[r²SCAN] Sn substituting for Ni at the Σ5 (310)[001] symmetric tilt grain boundary in CsCl-type NiAl, most stable site, one solute atom per 0.78 nm²: shortest Sn-Ni distance from the solute = 2.35 Å, shortest Sn-Al distance from the solute = 2.67 Å, Bader charge of the Sn solute = -0.43 e, Voronoi volume of the Sn solute = 15.6 Å³